We ran PBEsol on Mo self-diffusion along the Σ3 (111)[1-10] symmetric tilt grain boundary in bcc Mo (remark: the same calculation in r2SCAN missed its lab check) and found that its Mo vacancy migration energy along [1-10] is 0.66 eV, its Mo vacancy migration energy along [11-2] is 0.66 eV, its molybdenum self-interstitial migration barrier, [1-10] direction is 1.30 eV and its molybdenum self-interstitial migration barrier, [11-2] direction is 1.30 eV.
We ran PBEsol on Mo self-diffusion along the coincidence interface of Mo(110) with Ru(0001) (matched at 15:16 surface cells, rotated by 24.7°, Ru strained by 3% and 0.9%) (remark: the same calculation in r2SCAN missed its lab check; an idealized interface) and found that its Mo vacancy migration energy along [-111] is 1.20 eV and its Mo vacancy migration energy along [1-12] is 1.20 eV.